According to EAM (force field), tetragonal Au$_3$Cu (100) in I4/mmm, tetragonal (4.0 Å thick film) has a surface energy γ of 1.20 J/m^2. At the r2SCAN meta-GGA level, monoclinic Bi$_3$Te$_2$Se$_2$ (001) in C2/m, monoclinic (14.8 Å thick film) shows a surface energy γ of 0.16 J/m^2.